* (101) surface of α-cristobalite SiO$_2$ with 4.9 Q³ silanols per nm², reaction O-SiHMe2* + H2O → O-SiMe2(OH)* + H2 (co-reactant's ligand exchange; following O-H* + SiH2Me2 → O-SiHMe2* + H2; the grafted Si is bonded to one O of the surface), lateral cell size 1.63 nm²: transition-state theory on HSE06-D3(BJ)//r2SCAN+rVV10 with a ωB97M-V cluster correction (remark: r2SCAN+rVV10 missed its lab check on barriers) log_10 r for barrier crossing from the gas phase (r in s⁻¹ per unoccupied site, p = 1 Torr, T = 100 °C) -12.8, log_10 r for barrier crossing from the gas phase (r in s⁻¹ per unoccupied site, p = 1 Torr, T = 200 °C) -10.2, log_10 r for barrier crossing from the gas phase (r in s⁻¹ per unoccupied site, p = 1 Torr, T = 300 °C) -8.4, log_10 r for barrier crossing from the gas phase (r in s⁻¹ per unoccupied site, p = 1 Torr, T = 400 °C) -7.2, log10 surface reaction rate constant (s⁻¹, from the adsorbed state, 100 °C) -10.5, log10 surface reaction rate constant (s⁻¹, from the adsorbed state, 200 °C) -6.2